Calculated properties

Q: What does r2SCAN+rVV10 give for the reaction Si2H6(g) + H* → Si2H5* + H2(g) (exchange with a surface group; the molecule's Si atom gives one of its own H atoms to the leaving group, and takes the surface's) at a surface Si atom that is rebonded to a step on H-covered Si(001)-2×1 with rebonded SB steps (4.73 nm² slab cell)?
A: The d(Si–Si) at the TS (bond formed) is 3.56 Å, the d(Si–H) at the TS (bond formed) is 2.81 Å, the d(H–H) at the TS (bond formed) is 1.11 Å, the TS bond length r(Si–H), shortest of 3 bonds broken in the reaction is 1.50 Å, the length of the longest of 3 scissile Si–H bonds in the TS geometry is 1.64 Å and the lower bound on the magnitude of the imaginary frequency at the transition state is 930 cm^-1.

Task: estimate the r2SCAN+rVV10 result for the reaction SiHCl3(g) → SiCl3* + H* (dissociative adsorption; SiCl3 goes to the Si atom and H to the Ge atom) at the two atoms of one dimer (bare Si and bare Ge) on otherwise H-saturated Si(001)(2×1) (2.36 nm² slab cell).
Answer: d(Si–Si) at the TS (bond formed) 2.97 Å, d(H–Ge) at the TS (bond formed) 1.81 Å, TS bond length of the Si–H bond that is cleaved 1.57 Å and lower bound on the magnitude of the imaginary frequency at the transition state 123 cm^-1

Q: What does r2SCAN+rVV10 give for the reaction SiH4(g) + H* → SiH3* + H2(g) (exchange with a surface group; the molecule's Si atom gives one of its own H atoms to the leaving group, and takes the surface's) at a surface Si atom on H-terminated Si(001)-(2×1) with one subsurface C atom directly below the reaction site (2.36 nm² slab cell)?
A: The d(Si–Si) at the TS (bond formed) is 3.55 Å, the d(Si–H) at the TS (bond formed) is 2.85 Å, the d(H–H) at the TS (bond formed) is 1.13 Å, the TS bond length r(Si–H), shortest of 3 bonds broken in the reaction is 1.50 Å, the length of the longest of 3 scissile Si–H bonds in the TS geometry is 1.65 Å and the lower bound on the magnitude of the imaginary frequency at the transition state is 1052 cm^-1.

Q: What does r2SCAN+rVV10 give for the reaction Si2H6(g) → SiH3* + SiH3* (dissociative adsorption) at the two atoms of one dimer (bare Si and bare Si) on Si(001)-(2×1) with spectator H adatoms and a single Sb atom in the closest equivalent top-layer site without a direct bond to the reaction site (hydrogen-free antimony atom, 2.36 nm² lateral cell)?
A: The Si-Si distance at the transition state (a bond that the reaction forms, shorter of two) is 2.56 Å, the Si-Si distance at the transition state (a bond that the reaction forms, longer of two) is 2.91 Å, the R(Si-Si) in the transition-state geometry, bond broken is 2.43 Å and the lower bound on the magnitude of the imaginary frequency at the transition state is 215 cm^-1.

Q: What does r2SCAN+rVV10 give for the reaction SiHCl3(g) → SiHCl2* + Cl* (dissociative adsorption) at the two atoms of one dimer (bare Si and bare Si) on H-terminated Si0.25Ge0.75(001)-(2×1) apart from the reaction site, pseudomorphically strained to Si (−3.0%) (2.36 nm² slab cell) (remark: one random arrangement of the alloy)?
A: The d(Si–Si) at the TS (bond formed) is 3.07 Å, the d(Cl–Si) at the TS (bond formed) is 2.41 Å, the TS bond length of the Si–Cl bond that is cleaved is 2.16 Å and the lower bound on the magnitude of the imaginary frequency at the transition state is 100 cm^-1.